First-principles data

* Nb6Ga4H (Pm): DFT (r2SCAN) net magnetic moment μ 0.0 μB per atom
* FeN (F-43m): DFT (r2SCAN) largest atomic magnetic moment 3.18 μ_B, net magnetization 0.00 T, E(lowest non-FM order) − E(FM) -261 meV per magnetic atom
* Ca3Fe4V6O24 (P-1): r²SCAN+U ΔHf -2.4 eV atom⁻¹
* Mn2PtAl (I4/mmm): DFT (r2SCAN) cell volume per atom 14 Å^3/atom
* SbSeI (antimony selenide iodide) (Pnma): r²SCAN+rVV10 modulus of rigidity (G) 11 GPa, Young's modulus (Y) 28 GPa
* Nb2MnPd (I4/mmm), double counting: fixed, bands: r2scan, kelvin: 600: r²SCAN+DMFT at 600 K with a fixed double counting spectral weight on magnetic ions normalised to the total at the poorer edge of the DMFT energy gap, assigned 0 if there is no gap or a broad band sets it 0.00 %
* Ni3GeS5 (P-3m1): r²SCAN+rVV10 cell volume per atom 16 Å^3/atom
* CaCoC (P21/c): DFT (r2SCAN) modulus of rigidity (G) 45 GPa, Young's modulus (Y) 119 GPa
* Ba2TaO5 (Immm): DFT (r2SCAN) cell volume per atom 20 Å^3/atom
* Hf3GeC2 (P63/mmc), (10-10) surface plane: DFT (r2SCAN) γ_surf 2.0 J/m^2
* MgSbTe (Cm): r²SCAN+rVV10 net magnetic moment μ 0.0 μB per atom
* CsHgSI (P21/m): r²SCAN+rVV10 net magnetic moment μ 0.0 μB per atom